formula, space group, case, method, hole conductivity effective mass (directional harmonic mean) [m₀], strain energy per atom [meV atom⁻¹], applied uniaxial stress (σ > 0 for tension) [GPa]
tetragonal Pb3O4, P4_2/mbc, "uniaxial [110] strain of -3.6%, laterally clamped", r²SCAN, 1.025, 7.140, -3.144